Simulation summary

- La2N (P4/mmm): LDA computed VBM–CBM gap 0.0 eV
- BaSrHfS4 (P21/m): r2SCAN m_h* (harmonic average over directions) 1.464 m_e
- Ac4Se3STe2 (Cm), +1% uniaxial strain along [010]: PBEsol unit-cell edge length a 17.94 angstrom, lattice constant b 5.015 angstrom, lattice constant c 8.583 angstrom, theoretical density 7.016 g/cm³, mean distance to the closest neighbouring atom 3.069 angstrom, minimum distance from S to its nearest neighbors 2.934 angstrom
- TiO3 (Cmcm): HSEsol+SOC computed E_g^dir 3.882 eV
- RhPt5 (C2/m): SevenNet-0 (machine-learned potential) lowest optical-branch frequency at the BZ center (negative for an imaginary mode) 51.08 1/cm
- Ag2CdZrTe4 (I-42m): PBEsol bulk modulus 46 GPa
- Ag2AsOF5 (Imm2): SG4 CBM effective mass 0.53 m_e
- SrCaIr2Fe2Si4 (C222), on the lattice of SrCaIr2Fe2Ge4: r2SCAN lowest optical-branch frequency at the BZ center (negative for an imaginary mode) 99.51 1/cm